Computed values

Compound	Space group	Case	measured	Theory	Remark	Result
Ba	Im-3m	-	C44 9.5 GPa (single crystal), Poisson's ratio 0.276 (bcc (A2)), longitudinal speed of sound 2080 m/s, or 2.08 km/s (bcc, 293 K), transverse speed of sound 1160 m/s, or 1.16 km/s (W type (bcc)), Debye temperature 111 K (calorimetric, low-temperature limit)	DFT-PBEsol	-	elastic constant C44 11.28 GPa; Poisson's ratio (Hill average) 0.213; longitudinal speed of sound in a polycrystal 2.120 km/s; transverse speed of sound in a polycrystal 1.280 km/s; elastic Debye temperature 108.8 K
trigonal HfPt3S6Se2	P3m1	-	-	optPBE-vdW	-	electron effective mass 0.65 m_e
monoclinic TiSeTe	C2/m	on the lattice of HfSeTe	-	rVV10	-	density of states within about 0.2 eV of the Fermi level 0.424 states/eV per atom
monoclinic SrCu2Sn2	C2/m	+2% uniaxial strain along [001]	-	r2SCAN+D3(BJ)	-	density of states within about 0.2 eV of the Fermi level 0.359 states/eV per atom; energy relative to the unstrained cell 2.766 meV/atom; uniaxial stress, positive in tension 2.223 GPa
hexagonal TiNiAs	P63/mmc	-	-	DFT-HSE06	-	formation energy -0.74 eV/atom
cubic calcium peroxide (CaO2)	Pa-3	-	-	DFT-PBEsol	-	volume 13.1 Å³/atom
trigonal Ga3AlN2P2	P3m1	-	-	RPA@r2SCAN	-	formation energy -0.46 eV/atom
Al3InP2Sb2	Cm	-	-	DFT-HSE06	-	mean distance from Al to its 4 nearest neighbours 2.536 Å; mean distance from In to its 4 nearest neighbours 2.656 Å
monoclinic Ta4NiIr7	C2/m	-2% biaxial strain in the (001) plane	-	optB86b-vdW	-	density of states within about 0.4 eV of the Fermi level 0.573 states/eV per atom
trigonal Bi2STeCl2	P3m1	-1% uniaxial strain along [0001]	-	PET-MAD-S 1.6+D3(BJ) (machine-learned potential)	without LO-TO splitting	highest zone-center phonon 253 cm-1
monoclinic Ti2V3C4	C2/m	at 8 GPa	-	DFT-r2SCAN	-	density of states within about 0.2 eV of the Fermi level 0.398 states/eV per atom
rhombohedral Ca3AtI5	R3	-	-	r2SCAN+D3(BJ)	-	hole mass (harmonic mean over directions) 0.735 m_e; highest zone-centre vibration of the computed cell 205.9 cm⁻¹; energy of mixing from CaAt2 and CaI2 in the P-3m1 structure 0.577 meV/atom